Computed values

Crystal & Space group & Case & Theory & Remark & Result \\
\hline
Zr$_3$AlN & Cmcm, no. 63 & isolated As solute atom & DFT-r2SCAN & it replaces Al; with a chemical potential of -1.34 eV for the replaced atom & heat of solution from its element -2.99 eV \\
Hf & P6/mmm & dilute Cu solute & DFT-r2SCAN & it replaces Hf & heat of solution from its element 0.41 eV; change of volume -8.1 Å³ per solute atom \\
hcp Ru & P63/mmc & dilute Cu solute & DFT-r2SCAN & it replaces Ru & heat of solution from its element 0.95 eV; heat of solution at saturation 0.95 eV; change of volume -1.2 Å³ per solute atom; strongest binding with a neighbouring vacancy 0.19 eV \\
γ′-Cu$_3$Al & - & isolated Zr solute atom & DFT-r2SCAN & it replaces Al; with a chemical potential of -0.69 eV for the replaced atom & heat of solution from its element 0.24 eV \\
Zr$_2$Co$_2$In & P4/mbm, no. 127 & isolated Si solute atom & DFT-r2SCAN & it replaces Co; with a chemical potential of -0.11 eV for the replaced atom & heat of solution from its element -1.34 eV \\
Pt$_2$ZrGa & Cmcm, no. 63 & isolated Pd solute atom & DFT-r2SCAN & it replaces Pt; with a chemical potential of -0.98 eV for the replaced atom & heat of solution from its element -0.56 eV \\
DyRu2Si2 & I4/mmm & bismuth dissolved at low concentration & DFT-r2SCAN & it replaces Si; with a chemical potential of -1.92 eV for the replaced atom & heat of solution from its element 0.92 eV \\
Sb4Te3 & R-3m & dilute S solute & r2SCAN+rVV10 & it replaces Te; with a chemical potential of -0.22 eV for the replaced atom & heat of solution from its element -0.24 eV \\
hexagonal pentatitanium trisilicide & - & isolated Ge solute atom & DFT-r2SCAN & it replaces Si; with a chemical potential of -2.13 eV for the replaced atom & heat of solution from its element -1.98 eV \\
tetragonal hafnium dihydride & - & isolated As solute atom & DFT-r2SCAN & it replaces H; with a chemical potential of -0.61 eV for the replaced atom & heat of solution from its element 3.03 eV \\
ScTi$_2$N$_3$ & Immm, no. 71 & isolated Te solute atom & DFT-r2SCAN & it replaces Ti; with a chemical potential of -2.86 eV for the replaced atom & heat of solution from its element 6.34 eV \\
NiSi2 & Fm-3m & dilute As solute & DFT-r2SCAN & it replaces Si; with a chemical potential of -0.1 eV for the replaced atom & heat of solution from its element 0.81 eV \\
Chevrel-phase BaMo$_6$S$_8$ & - & isolated Sn solute atom & DFT-r2SCAN & it replaces Ba; with a chemical potential of -4.17 eV for the replaced atom & heat of solution from its element 0.68 eV \\
β-MoB2 & R-3m & dilute Bi solute & DFT-r2SCAN & it replaces Mo; with a chemical potential of -1.35 eV for the replaced atom & heat of solution from its element 6.79 eV \\
VCr$_2$C & Cmcm, no. 63 & isolated Ir solute atom & DFT-r2SCAN & it replaces V; with a chemical potential of -1.2 eV for the replaced atom & heat of solution from its element -0.17 eV \\
C40 TaSi2 & P6222 & dilute Co solute & DFT-r2SCAN & it replaces Si; with a chemical potential of -0.22 eV for the replaced atom & heat of solution from its element 0.86 eV \\